According to optB86b-vdW on r²SCAN geometries, platinum diffusing by the vacancy mechanism in hexagonal niobium mononitride [P-6m2] (occupying the Nb lattice site, associated with a missing Nb atom) (remark: not checked against measurements) has a solute–vacancy binding energy (positive = attractive) of 0.92 eV.